Simulation summary

Mg6Ni3RhCo2 (space group #71) by TM => calculated VBM–CBM gap 0.00 eV
Hf3S2Se2Te2 (space group #156) by r2SCAN+rVV10 => formation energy from the elements -1.45 eV per atom
Pt3Ba (space group #166), [11-20] axis strained uniaxially by -4.5% by r²SCAN => N(E) within ~0.2 eV of EF 0.532 states/eV per atom, average Fermi velocity 5.736 10⁵ m/s, E_strain 36.03 meV per atom, uniaxial stress σ (positive in tension) -10.53 GPa
Zn2MgAsClI2 (space group #6) by r²SCAN => volume 30.2 Å³/atom
MoRb2Cl4Br2 (space group #139) by AM05 => N(E) within ~0.2 eV of EF 0.690 states/eV per atom, spin polarization near the Fermi level 100 %, largest single-site spin moment (m_max) 1.662 μ_B
Cu3Au-type Pt3V, [111] axis strained uniaxially by +1% by r²SCAN => N(E) within ~0.2 eV of EF 0.934 states/eV per atom, spin polarization near the Fermi level 60.87 %, largest single-site spin moment (m_max) 1.739 μ_B, E_strain 1.636 meV per atom, uniaxial stress σ (positive in tension) 3.497 GPa [measured: unstrained Pt3V (phase not stated): ordered moment 1 μB (for V, 1.7 K, atomically ordered)]
AgAsO3 (space group C2/m) by r2SCAN50 => calculated smallest valence-to-conduction band gap at the same k-point 5.231 eV
ordered In0.5Ga0.5YN2 (space group #160), [11-20] axis strained uniaxially by +3.6% by GGA-PBEsol (remark: doubtful) => static dielectric constant 14.6